DFT results

With r2SCAN, we obtain for SrCa3Ag4 [P4/mmm] a reflectance (450 nm) of 51 %, a reflectance (550 nm) of 61 %, a reflectance (633 nm) of 56 % and a reflectance (650 nm) of 54 %.
With r²SCAN+rVV10, we obtain for Ba2In2Bi2P (barium indium bismuth phosphide) [C2/m] a reflectance (450 nm) of 49 %, a reflectance (550 nm) of 46 %, a reflectance (633 nm) of 52 % and a reflectance (650 nm) of 53 %.